DFT results

formula, system, functional, remark, ν̃_harm [cm^-1]
amorphous SiO2 with 4.1 OH per nm², "loss peak (mostly the rock of CH3 bonded to N) in the infrared difference spectrum (after less before, reacting groups only, field normal to the surface, 20 cm-1 line width) of the step O-H* + O-Hf(NEtMe)3* → (O)2Hf(NEtMe)2* + HNEtMe (earlier: Hf(NEtMe)4 binds at O-H and loses NEtMe as HNEtMe), 1.5 nm² cell", r²SCAN+rVV10, "such values missed their lab check in r2SCAN+rVV10; one small patch, and a learned potential made the glass; the product may have lower forms", 1228
Si(100)-(2×1):H with one H bonded to each Si of every dimer, "band of the Si-Cl stretch of Cl bonded to Si (mixed with the Si-Si stretch of Si bonded to three Cl and Si; one mode per cell) at the reacting site after the step Si-H* + SiCl4 → Si-SiCl3* + HCl, 1.2 nm² cell", rev-vdW-DF2, the product may have lower forms, 532